Simulation summary

| Crystal | Space group | Case | Method | Calculated band gap Eg [eV] |
|---|---|---|---|---|
| rhombohedral Hf4Y3LaO14 | R-3m | -1.5% (0001) biaxial strain, out-of-plane dimension fixed | HSE | 5.2 |
| rhombohedral Zn3CdSiO6 | R3m | - | evGW0@r2SCAN | 1.7 |
| monoclinic NiPdGe2 | P21/m | -2.4% strain applied along the [001] axis | HSE | 0.0 |
| monoclinic AlCsS2 | C2/c | - | HSE | 4.5 |
| cubic Zr3As4 | I-43d | uniaxially strained by -2.4% along [001], zero transverse strain | r²SCAN | 0.0 |
| monoclinic CoIr5 | C2/m | 120° spiral magnetic order | rev-vdW-DF2 | 0.0 |
| hexagonal Co2BaSi | P63/mmc | -2.4% (0001) biaxial strain | LDA | 0.0 |
| triclinic Al3Co3Nb2TaLi3 | P1 | - | HSE | 0.6 |